Computed values

Crystal, Symmetry, Case, Theory, Remark, Result
Cd₃STe₂ (100), Imm2, slab thickness = 11.1 Å, GGA-PBEsol, -, computed min. direct gap 1.342 eV
stannite SnCdAg₂S₄, -, "Bi replacing S (BiS), substituted fraction x = 1/16", TM, doubtful, net spin magnetisation per cell 0.336 μB; highest spin moment of any atom 0.094 μB
SnPbS₂, -, "slab cut parallel to the (101̄0) plane, ~8 Å thick ({211} of the parent cubic lattice), outermost Pb replaced by Sr", r²SCAN, -, VBM depth below vacuum 3.41 eV
In7Te, Fm-3m, "neutral N interstitial, 32-atom cell", optPBE-vdW, -, N(E) within ~0.4 eV of E_F 0.462 states/eV per atom
Ni₈Co₄Fe (100), C2/m, slab thickness = 3.9 Å, GGA-PBEsol, -, N(E) within ~0.2 eV of E_F 1.448 states/eV per atom; spin polarization near the Fermi level -77.46 %; highest spin moment of any atom 2.637 μB
GaInP₂, Cm, -, PET-MAD-S 1.6 (machine-learned potential), -, ΔH_f -0.42 eV atom⁻¹
PtGaS, P21, -, GGA-PBEsol, without LO-TO splitting, highest Γ-point phonon frequency 369 1/cm
Al₄Cu, I4/mmm, -, optB88-vdW, -, N(E) within ~0.4 eV of E_F 0.310 states/eV per atom
lacunar spinel V₄GeSe₈ (001), F4̄3m, slab thickness = 15.1 Å, HISS, -, highest spin moment of any atom 2.090 μB
SnCu₂Br₆, R3̄, "isolated sheet, 2L", rVV10, -, workfunction 6.05 eV
Cs2PSe5, P-1, "Te substituting for P, 1 in 4", r²SCAN, -, unit-cell parameter a 7.566 Å; length of lattice vector b 7.693 Å; c-axis lattice parameter 10.39 Å; mean distance between the dopant and its 4 nearest neighbours 2.663 Å; relative variation of the volume per atom 2.385 %
PtRb₂As₂, Cmcm, -, PET-OMat-S (machine-learned potential), -, V/N 32.6 A^3/atom
Sn3Ge2SiN8, R3m, "O substituting for N (site 1 of 4), 1 in 32", HSE06, -, computed largest spacing between adjacent energy levels near the Fermi level 1.776 eV; computed HOMO-LUMO gap 0.000 eV
ScMnGe, P4/nmm, -, PET-OMat-S (machine-learned potential), without LO-TO splitting, highest Γ-point phonon frequency 265 1/cm
Al2CS, I-42d, "(110) surface, 10.6 Å film", WC, doubtful: it includes the strain energy of another functional's geometry, surface energy 1.60 J/m^2
CdZn₅Hg₆Se₄Te₈, Fmm2, -, HSE06, -, computed energy gap 0.60 eV
Bi2O2BrI, P4mm, -, PBEsol+D3(BJ), -, computed min. direct gap 1.861 eV
PtY₅Se₄, I4/mmm, -, GGA-PBEsol, without LO-TO splitting, highest Γ-point phonon frequency 211 1/cm
V3Ru2, P4/mmm, "(110) surface, 4.2 Å film", r²SCAN, -, N(E) within ~0.2 eV of E_F 1.196 states/eV per atom
MgMoN2, P63/mmc, "Ca substituting for Mo, 1 in 8", GAM, "doubtful: the moment doesn't fit the electron count, so bands are partly filled on this k-mesh", computed HOMO-LUMO gap 0.000 eV
K2As3, Fmmm, "Rb substituting for K (8-fold site), 1 in 12", r²SCAN+D3(BJ), -, energy of substitution 0.03 eV
Zr₈CN₂ (010), C2/m, slab thickness = 3.8 Å, HSE06, -, computed energy gap 0.00 eV
CuPdIrTi (110), F4̄3m, slab thickness = 10.7 Å, HSE12s, -, N(E) within ~0.2 eV of E_F 0.333 states/eV per atom
TaRb₂CsS₂Se₂, Fmm2, -, LDA, -, ΔH_f -1.36 eV atom⁻¹